{"compound": "AlN", "space_group": "F-43m", "system": "cadmium replacing aluminum, 1 in 16", "method": "PBEsol", "remark": "doubtful", "substitution energy [eV]": 5.89}
{"compound": "ordered W₀.₅Mo₀.₅S₂", "space_group": "P-6m2", "system": "scandium replacing tungsten, 1 in 4", "method": "PBE+D3(BJ)", "substitution energy [eV]": 0.39}
{"compound": "Ge₃SSeTe", "space_group": "Cm", "system": "bismuth replacing germanium (next to 3 Se and 3 Te), under -1.5% of biaxial strain in the (11-20) plane, 1 in 12", "method": "LDA", "remark": "doubtful: it includes the strain energy of another functional's geometry", "substitution energy [eV]": 0.59}
{"compound": "ordered Mg₀.₅Zn₀.₅O", "space_group": "P-4m2", "system": "silver replacing zinc, 1 in 8", "method": "LDA", "substitution energy [eV]": 4.11}
{"compound": "wurtzite BP", "space_group": "P63mc", "system": "Si substituting for P, 1 in 18", "method": "LDA", "remark": "doubtful: it includes the strain energy of another functional's geometry", "substitution energy [eV]": 1.68}
{"compound": "TaWS₄", "space_group": "P-6m2", "system": "arsenic replacing sulfur (next to 3 Ta), 1 in 16", "method": "PET-OMat-S (machine-learned potential)", "remark": "doubtful: it includes the strain energy of another functional's geometry", "substitution energy [eV]": 2.18}
{"compound": "Sn2PtS4Se2", "space_group": "P3m1", "system": "Te substituting for Se (next to 3 Pt), 1 in 8", "method": "PBE+D3(BJ)", "remark": "doubtful", "substitution energy [eV]": 0.20}
{"compound": "cubic perovskite CsCdF₃", "space_group": "Pm-3m", "system": "indium replacing cadmium, 1 in 8", "method": "PET-OMat-S (machine-learned potential)", "substitution energy [eV]": -0.55}
{"compound": "C15 Be₂Ta", "system": "copper replacing tantalum, 1 in 8", "method": "r2SCAN+SOC", "substitution energy [eV]": 0.58}
{"compound": "GeBi2Te4", "system": "Ti substituting for Bi (site 2 of 2) in a sheet, 1 in 8", "method": "PBEsol", "substitution energy [eV]": -0.71}
{"compound": "ordered KTa₀.₅Nb₀.₅O₃", "space_group": "R3m", "system": "titanium replacing niobium, 1 in 4", "method": "SevenNet-0+D3(BJ) (machine-learned potential)", "substitution energy [eV]": 0.22}
{"compound": "β-Sn₃N₄", "system": "aluminum replacing tin, 1 in 12", "method": "r2SCAN", "remark": "doubtful", "substitution energy [eV]": -1.75}
{"compound": "InGa₂N₃", "space_group": "P3m1", "system": "silicon replacing gallium (site 1 of 4), 1 in 12", "method": "PBE", "remark": "doubtful: it includes the strain energy of another functional's geometry", "substitution energy [eV]": -0.30}
{"compound": "Rb₂MnS₂", "space_group": "Ibam", "system": "gold replacing manganese, 1 in 6", "method": "PW91", "remark": "not the ground state; doubtful: it includes the strain energy of another functional's geometry", "substitution energy [eV]": 1.49}
{"compound": "WSeTe", "space_group": "P-6m2", "system": "arsenic replacing selenium, 1 in 8", "method": "rev-vdW-DF2", "substitution energy [eV]": 1.24}
{"compound": "PbLa₂TiO₆", "space_group": "R-3", "system": "antimony replacing titanium, 1 in 4", "method": "PET-OMat-S (machine-learned potential)", "substitution energy [eV]": 5.09}